compound & symmetry & case & functional & remark & result \\
\hline
Sn2Si2CGe3 & R3m & As on the Ge site (As_Ge) (site 1 of 3), 1 in every 12 substituted & PBEsol & - & DOS within ~0.4 eV of E_F 0.171 states/eV per atom \\
hexagonal rhenium diboride & - & P on the B site (P_B), P doping level: 25% & PBEsol & - & DOS within ~0.4 eV of E_F 0.320 states/eV per atom \\
Na2Ta2S5O & I4/mmm & - & SevenNet-l3i5 (machine-learned potential) & - & volume per atom 20.6 Å³/atom \\
BiSbTe3 & R3m & Zn on the Sb site (Zn_Sb), 1 in every 7 substituted & MACE-MPA-0+D3(BJ) (machine-learned potential) & - & energy of substitution 0.12 eV \\
(010)-oriented TiHfSi4 surface & Amm2 & film 3.6 angstroms in thickness & AM05 & - & E_vac − E_F 4.14 eV \\
ZrHf3O8 & P-42m & neutral vacant Hf site (Va_Hf) (site 2 of 2), 24-atom supercell & MS2 & - & net μ_spin per cell 4 μB; max. atomic spin moment m_s 0.636 μB \\
ilmenite sodium antimonate & - & neutral vacant Sb site (Va_Sb), 40-atom supercell, elemental reference states & LDA & doubtful: it includes the strain energy of another functional's geometry & defect formation enthalpy ΔH_f 12.95 eV \\
H2NiO2 & P-3m1 & isolated sheet, layer count 1 & HSE06 & - & ionization energy 4.18 eV \\
SnGe2SiO8 & Cmm2 & - & r2SCAN & - & ΔE_f -2.02 eV per atom \\
Ni2B & I4/mcm & (100) surface, 9.9 Å film & r2SCAN & - & E_vac − E_F 4.39 eV \\
(100)-oriented SnCdNa2Te4 surface & I-42m & film 4.1 angstroms in thickness & PBEsol & - & ionization energy 5.50 eV \\
BiSbS3 & Cm & sheet, 2 layers & PBE+D3(BJ) & - & ionization energy 5.90 eV \\